formula & space group & theory & result \\
\hline
In3AlSc4Y2N10 & #5 & r2SCAN meta-GGA & average nearest-neighbor distance around In (CN = 6) 2.330 angstrom; average nearest-neighbor distance around Al (CN = 6) 2.192 angstrom \\
InSc2Y3N6 & #25 & r2SCAN meta-GGA & average nearest-neighbor distance around In (CN = 6) 2.376 angstrom \\
InSb3Te6 & #6 & r2SCAN+D3(BJ) & average nearest-neighbor distance around In (CN = 6) 3.018 angstrom; average nearest-neighbor distance around Sb (CN = 6) 3.076 angstrom \\
InSc3N4 & #15 & r2SCAN meta-GGA & average nearest-neighbor distance around In (CN = 6) 2.324 angstrom \\